Formula, System, Functional, Remark, Result
the reaction cyclo[CH(SiI3)CHCHCHCH]* → (Cp)* + SiI3* on Ru/Si-terminated CsCl-type RuSi(110), -, RPBE//rev-vdW-DF2, not checked against measurements, reaction energy with each species adsorbed separately -0.90 eV
"HfO2 (polar orthorhombic, Pca2_1) with Sc on 6.25% of cation sites and O-site vacancies of which 1.56% of O sites are compensating and 1.56% uncompensated", "fully relaxed Hf30Sc2O62 supercell, one special quasi-random structure", DFT-LDA, not checked against measurements, "Hill bulk modulus, BH 230 GPa; Hill shear modulus, GH 110 GPa"
amorphous HfO2 and amorphous SiO2 between TiN(001) electrodes with 1.7 more O per nm², "O atom (bonded to 1 Al at 1.89 Å, 2 Hf at 2.07 to 2.16 Å and 1 Ti at 2.22 Å; bonded to the added Al; 2.1 Å into the amorphous HfO2 from the electrode's outer plane) at Al on N's site (2.3 Å into the amorphous HfO2 from the electrode's outer plane) in a stack", r2SCAN ΔSCF, atoms' shifts narrowly missed their lab check; one small model of the interface; includes a wider rearrangement of the stack; atoms move off their sites; the oxide's binding energies are probably too high, "O 1s XPS peak position in binding energy (EF = 0, calibrated to one measured peak) 531.89 eV"
"a-InGaZnO4 (low density, 5.53 g/cc)", "Zn atom (bonded to 4 O; 2.90 Å from the defect) at an O vacancy (charge +2; the missing O was bonded to 1 In and 2 Ga; nearest metals In at 2.3 Å, Ga at 2.5 Å, Zn at 2.9 Å, Ga at 3.1 Å and Ga at 3.5 Å)", LAK on r2SCAN geometries, such values missed their lab check; a learned potential made the glass, ⁶⁷Zn NMR quadrupolar coupling parameter C_Q -11.0 MHz